Computed values

Crystal  Space group  Functional  Bulk modulus K [GPa]
trigonal Cd2Hg2SeTe3  P3m1, No. 156  Stillinger-Weber (force field)  44
Rb2BaThSe4  P2/m  PET-OMat-S (machine-learned potential)  27
rhombohedral Ca2Rh3Mg  R-3m, No. 166  HSE06  96
tetragonal ZrAuAg2  I4/mmm, No. 139  PET-OMat-S (machine-learned potential)  117